First-principles data

With r2SCAN meta-GGA, we obtain for a neutral vacant oxygen site in Sr3Ga3Ge2TaO14 [P321, trigonal] (O-rich limit) an energy of formation of 3.5 eV. Calculations on Sc4HfN5 [Immm] with DFT (PBEsol) yield a V/N of 11 Å³/atom.